formula; space group; case; theory; result
indium tantalate (InTaO4); #65; lattice parameters set to GaTaO4 values; HISS; calculated minimum direct energy gap 5.452 eV
MoGeSi; #65; -; PET-OMat-S (machine-learned potential); E_f -0.3 eV per atom
BaPt4Cd; F-43m; -; DFT-PBEsol; "Hill-averaged Poisson ratio 0.353; longitudinal wave velocity of the polycrystalline aggregate 3.766 km s⁻¹; polycrystalline transverse sound velocity 1.797 km s⁻¹; Debye characteristic temperature from elastic data 225.3 K"
H5NBr2; #44; lattice parameters set to H5NCl2 values; HSE06+D3; calculated bandgap 6.0 eV
TiRuAl2; F-43m; -; B1WC; calculated bandgap 1.2 eV
MoGaO4; I41md; -; DFT-r2SCAN; max. atomic spin moment ms 0.612 Bohr magnetons
MgAgAl4; #12; -; DFT-HSE06; calculated bandgap 0.0 eV
ZrRuRhGa; #216; -; SevenNet-l3i5 (machine-learned potential); E_f -0.7 eV per atom